Calculated properties

We ran r²SCAN on r²SCAN+rVV10 geometries on an O atom (bonded to Ru; one of 2 alike) of intact adsorbed RuO4 on Ru(0001)-(1×1)-H with H in all fcc hollows (adsorbate coverage of 0.99 per nm²) (remark: at best metastable, as a reacted form is lower) and found that its ground-state q_Bader(O) is -0.61 e.
We ran rev-vdW-DF2 on the reaction Ti(CH3CH(CH3)O)3(NH)* → Ti(CH3CH(CH3)O)3* + NH* on N/Ti-terminated TiN(100) and found that its Ti-N bond length in the transition state (breaking bond) is 3.37 angstrom, its transition-state imaginary-mode wavenumber with immobile slab atoms, sign dropped is 103 cm^-1, its net Bader charge on the adsorbate in the activated complex is -1.14 e and its E_ZPE(TS) − E_ZPE(IS) is 0.00 eV.
We ran HSE on the Pt_Si-B_Si complex in Si (charge 0, spin 1/2, about C3v symmetry, nucleus: Pt with 1 B at 2.16 Å and 3 Si at 2.38 Å, part of the defect, 2.16 Å from the atom with the most spin) (remark: transition-metal guests' couplings missed their lab check) and found that its ¹⁹⁵Pt hyperfine A-tensor eigenvalue closest to zero is 1170 MHz, its ¹⁹⁵Pt principal hyperfine coupling constant (second largest in magnitude) is 1170 MHz, its largest-magnitude principal value of the ¹⁹⁵Pt hyperfine tensor is 1974 MHz and its core-polarization part of the isotropic ¹⁹⁵Pt hyperfine coupling is 21.7 MHz.
When SiH3OCH(CH2N(CH3)2)(CH3) on NiSi2(111) with Si termination is calculated with detailed balance with unit sticking on optB88-vdW//rev-vdW-DF2 (remark: the same calculation in rev-vdW-DF2 missed its lab check on binding energies; some starts fell apart, so it may be short-lived), the log10(k_des/s⁻¹) at 200 °C is 8.1, the log10(k_des/s⁻¹) at 300 °C is 9.8 and the log10(k_des/s⁻¹) at 400 °C is 11.0.
When the gas-phase reaction Al(C2H5)I2 → AlI2 + C2H5 is calculated with a collision-limit estimate on CCSD(T)//PBE0-D3(BJ) with Lindemann falloff (remark: not checked against measurements), the upper bound on the rate constant as log10(k/s⁻¹), 300 °C, 100 Pa N2 is -9.2.
When gaseous Zn(iBu) (name: isobutylzinc) is calculated with B2GP-PLYP-D3(BJ)//ωB97X-D3(BJ) (remark: not checked against measurements), the vertical ionisation energy (VIE) is 6.85 eV, the adiabatic ionisation energy is 6.69 eV, the vertical electron affinity EA_v is 0.62 eV, the adiabatic electron affinity is 0.73 eV and the VDE (anion) is 0.82 eV.
We ran r²SCAN-D4/SMD//B3LYP-D4 on H3O⁺-mediated Ga–As bond hydrolysis in Ga(OH)2(H2O)–AsH2 (GaAs cluster model) in aqueous solution (1 further explicit water, etchant at 1 mol/L, hydrolysis) (remark: this method missed its lab check; the vibrations don't confirm a saddle; includes the metal's uptake of water; the metal may hold too few waters; with so few waters the separated reactants lie too high, so the etchant seems too reactive) and found that its ΔG‡(TS2) with respect to the separated reactants for Ga–As bond scission at 25 °C is 11.5 kJ/mol.
When shear displacement of 1/2[1-11] across the (110) slip plane in AlNi in Pm-3m, No. 221 (ε_∥ = +2% (biaxial, in-plane, tension positive)) is calculated with LDA on r²SCAN geometries (remark: not checked against measurements; the energy rises all the way to the end), the unstable stacking-fault energy, also relaxed sideways is 854 mJ/m².
We ran ωB97M-V//PBE0-D3(BJ) on gaseous IrF2 and found that its multiplicity of the most stable spin state is 4.
When SiH3Br on Si-terminated tetragonal WSi2(112) is calculated with rev-vdW-DF2, the ZPE change on adsorption is 0.02 eV, the q_Bader(ads) is 0.02 e, the ΔΦ (after minus before adsorption) at one adsorbate per 1.24 nm² is -0.30 eV and the highest adsorbate normal-mode frequency (harmonic approximation) is 2197 cm^-1.
When a (111) superlattice of rock-salt MgO and BeO (1 and 1 cation planes in turn, stress-free, space group R32) is calculated with GGA-PBEsol (remark: not checked against measurements; the rock-salt cell is probably only metastable; the structure is a saddle, not a minimum), the calculated band-gap energy is 5.3 eV.
When a C atom (bonded to H, O and C, and to 2 Mo of the surface) of intact adsorbed MeCHO on Mo(110), with half a layer of O in threefold hollows (2×1) (coverage 0.89 per nm²) is calculated with PBEsol ΔSCF on r²SCAN+rVV10 geometries, the E_B(C 1s) (E_F = 0, calibrated to one experimental line) is 285.10 eV.
We ran rev-vdW-DF2 on CH3C(ads) on Ti5Si3(0001) with Si/Ti termination (remark: this method missed its lab check; the program warned about an electronic state) and found that its E_f (vs. CH4(g), H2(g)) is 0.68 eV.
When the reaction S (adatom) + Si (top layer) → S (top layer) + Si (adatom) (an adatom's exchange into the top layer) on clean Si(001)-2×1 with +1.5% in-plane biaxial strain (cell cross-section 2.44 nm² parallel to the surface) is calculated with transition-state theory on HSE06-D3(BJ)//r²SCAN+rVV10 (remark: not checked against measurements; a bare dimer is flat rather than buckled in some state; a higher saddle may lie on the way; a structure isn't fully relaxed; its electronic state is in doubt; on this stretched face a flat dimer may be lower; the path was followed in a higher electronic state), the log₁₀ of the first-order rate constant for barrier crossing at 400 °C, in s⁻¹ is -1.1, the log₁₀ of the first-order rate constant for barrier crossing at 600 °C, in s⁻¹ is 2.2, the log₁₀ of the first-order rate constant for barrier crossing at 800 °C, in s⁻¹ is 4.3 and the log₁₀ of the first-order rate constant for barrier crossing at 1000 °C, in s⁻¹ is 5.7.
When tetragonal (P42/nmc) HfO2 with Sc on 12.5% of the cation sites and F on 6.25% of the anion sites (stress-free, one quasi-random Hf28Sc4O60F4 cell) is calculated with HSE (remark: not checked against measurements; the tetragonal cell is distorted, and is tetragonal only on average), the calculated band-gap energy (counting any defect levels) is 6.2 eV.
We ran HSE on F_O in HfO4Si in I4_1/amd, No. 141 (remark: this method missed its lab check) and found that its maximum stable charge state is 1 e and its minimum stable charge state is -1 e.
When the Si–O bond-breaking reaction of the OH⁻ anion with the gallium silicate cluster Si(OH)3-OGa(OH)2(H2O) in water (3 added explicit waters, c(etchant) = 1 mol/L, associative path instead of the lowest path located) is calculated with PBE0-D3(BJ)/SMD//B3LYP-D4 (remark: this method missed its lab check; the metal has fewer neighbors than in many solids, so may react far more easily than its film; the metal may hold too few waters; forms with a further bridge, which can be much lower, were left out), the effective activation Gibbs energy at 25 °C (maximum rise above the lowest preceding minimum, reactants included) is 101.4 kJ/mol.
When thermal ALD, film: Al3Ti, starting surface: Al3Ti(110), Al-terminated, pulse sequence: TiF4, Al(CH3)3 (doses: 10 Pa for 2 s then 100 Pa for 10 s, with 5 s purges) is calculated with a mean-field microkinetic model on rev-vdW-DF2 (worse than guessing on published processes) (remark: this model missed its lab check; saturation is unsure, as dense layers rebuild the surface; no growth of Al3Ti, with solid TiC favoured; that may be false, as this functional puts deposition too far uphill; not yet steady), the net number of Al atoms deposited per unit area per cycle at 100 °C is 0.00 atoms/nm² and the net number of Ti atoms deposited per unit area per cycle at 100 °C is 0.00 atoms/nm².
We ran r²SCAN+rVV10 on a C atom (bonded to 3 H and C) of intact adsorbed EtCOOH on dehydrated amorphous SiO2 surface exposing strained silicon atoms and bearing 1.4 free OH groups per square nanometer (adsorbate coverage of 0.69 per nm²) (remark: one small patch, and a learned potential made the glass; the surface is metastable, as it has a lower form; at best metastable, as a reacted form is lower) and found that its C–H bond length is 1.09 angstrom, its internuclear distance of the carbon-carbon bond is 1.54 angstrom and its vertical distance above the highest heavy atom of the adsorbate-free surface is 0.5 angstrom.
We ran r²SCAN on r²SCAN+rVV10 geometries on a Ga atom (bonded to 2 C and Cl) of gaseous chlorodimethylgallium (GaMe2Cl) (free gas-phase molecule) and found that its ground-state q_Bader(Ga) is 1.32 e and its Ga Bader charge (core-hole state, incl. hole charge) is 1.60 e.
When near-interfacial V_O in an amorphous HfO2/InGa3Zn2O8 bilayer, both layers amorphous (a-InGa3Zn2O8 side, 0.7 Å from interface 2, local coordination 1 Ga + 1 Hf + 1 Zn, Fermi level at the valence band maximum of a-InGa3Zn2O8, O2 molecule reference) is calculated with HISS (remark: one site in one model; not checked against measurements), the ΔE_f, charge state +1 is 1.84 eV and the ΔE_f, charge state 0 is 5.02 eV.
When a shorted capacitor of tetragonal (P4mm) BaTiO3 (001) between SrO-ended SrRuO3(001) electrodes (9 cation planes thick, ending in TiO2, cubic perovskite SrRuO3 strained to fit the film, abrupt single-domain model, polarity named as it started) is calculated with PBEsol with a finer k-mesh on r²SCAN+rVV10 geometries (remark: the same calculation in HSE06 missed its lab check; the film is so thin that its interfaces distort its middle; the film lost most of its polarization as it relaxed), the conduction-band offset from the electrode Fermi level (P away from the interface) is 0.56 eV, the electron barrier height for polarization directed toward the interface is 0.48 eV, the p-type Schottky barrier with polarisation pointing away from the interface is 1.21 eV and the hole injection barrier at the electrode to which the polarization points is 1.29 eV.
We ran r²SCAN-D4//ωB97X-D3(BJ) on the gas-phase dissociative ionization e⁻ + Se(OH)(OMe) → Se(OH)⁺ + OCH3 + 2 e⁻ (remark: not checked against measurements) and found that its thermochemical onset at 0 K is 11.34 eV.
We ran r²SCAN+rVV10 + harmonic transition-state theory on rescaled r²SCAN geometries and vibrations on interstitial fluorine diffusion in NTa in P-6m2, No. 187 (along the [001] axis of maximum diffusivity) (remark: not checked against measurements; a lower path may have been missed) and found that its log₁₀ D (D in m²/s) at 100 °C is -57.1, its log₁₀ D (D in m²/s) at 400 °C is -34.3, its log₁₀ D (D in m²/s) at 800 °C is -23.7, its effective activation energy of diffusivity, −k_B d(ln D)/d(1/T), at 400 °C is 3.79 eV and its log₁₀ of the diffusivity prefactor in m²/s at 400 °C is -5.9.
When the exit-channel complex of the gas-phase AlH(CH3)2 + SiH2Cl2 → AlH(CH3)Cl + SiH2ClCH3 ligand exchange (multiplicity = 1) is calculated with ωB97M-V//ωB97X-D3(BJ) (remark: not checked against measurements), the relative enthalpy at 298 K (vs. separated reactants) is -123.8 kJ/mol.
We ran HSE on the H_i-V_Si complex in 4H-CSi (4H polytype, charge -2, spin 1/2, on the quasi-cubic site of Si, about C1 symmetry, nucleus: Si with 4 C at 1.83 to 1.90 Å, 1.83 Å from the atom with the most spin, the lower in isotropic coupling's size of 2 such) and found that its site spin magnetisation (Voronoi-cell integration) is 0.008 electrons, its site-projected net spin of s character (PAW sphere) is -0.004 electrons, its p contribution to the site's PAW-sphere spin magnetisation is -0.008 electrons and its integrated d spin density inside the atomic PAW sphere is 0.011 electrons.
We ran r²SCAN ΔSCF on HSE06 geometries on an Al atom (bonded to 3 O at 1.77 to 1.78 Å and 1 Si at 2.39 Å; 1.6 Å from the defect's centre; 2.0 Å into the amorphous Al2O3 from the interface) at an O vacancy (charge 0; 0.6 Å into the amorphous Al2O3 from the interface) in a stack of a-Al2O3 on a-SiO2 (remark: atoms' shifts narrowly missed their lab check; one small model of the interface; the frozen core made Al's shifts 12% off in test molecules) and found that its change in the same atom's Al 2p binding energy on introducing the defect is -0.33 eV.
When wurtzite AlN with La on 16.7% of the cation sites ((0001) film at -2% biaxial strain, one quasi-random Al40La8N48 cell) is calculated with r²SCAN (remark: not checked against measurements), the v_L along c at constant D is 8.94 km s⁻¹.
We ran RPBE on off-center substitutional O at the Rh site in Rh2Si in Pnma, No. 62 (Rh site, Wyckoff 4c, nearest neighbor Si, d_NN = 2.39 Å) (remark: not checked against measurements) and found that its ΔE_f relative to the most stable O site (Rh-rich limit set by E_f = 0 for a native defect) is 0.81 eV, its ΔE_f relative to the most stable O site (Si-rich limit set by E_f = 0 for a native defect) is 0.00 eV and its formation energy above that of the most favorable O site, for chemical potentials at the middle of their allowed range is 0.00 eV.
When the dissociation of gaseous Sn(NH2)4 into Sn(NH2)3 and NH2 is calculated with B2GP-PLYP-D3(BJ)//ωB97X-D3(BJ) (remark: not checked against measurements), the BDE(0 K) is 3.09 eV.
We ran r²SCAN-D4//ωB97X-D3(BJ) on the gas-phase dissociation PhCOOH → Ph + HOCO (parent molecule: benzoic acid) (remark: not checked against measurements) and found that its BDE(0 K) is 4.35 eV.
We ran r²SCAN on a hydroxyl's H at interstitial H (charge -1; with two electrons trapped on metals) in amorphous InGaZnO4 of low density (5.24 g/cm³) (remark: such values missed their lab check, which had only other elements; a learned potential made the glass; some sites may ionize in a larger cell; some sites aren't minima in HSE06; most sites include a lasting rearrangement of the glass; most sites are probably less stable than at charge +1) and found that its size of the quadrupole coupling C_Q of ²H (mean over the 3 sites where its O is bonded to 3 In) is 0.257 MHz, its ²H quadrupole coupling e²qQ/h (C_Q), average magnitude over the 6 sites with the H-bearing O bonded to 1 In and 1 Ga is 0.240 MHz, its ²H quadrupole coupling e²qQ/h (C_Q), average magnitude over the 6 sites with the H-bearing O bonded to 1 In and 1 Zn is 0.286 MHz and its ²H quadrupole coupling e²qQ/h (C_Q), average magnitude over the 3 sites with the H-bearing O bonded to 1 In and 2 Zn is 0.268 MHz.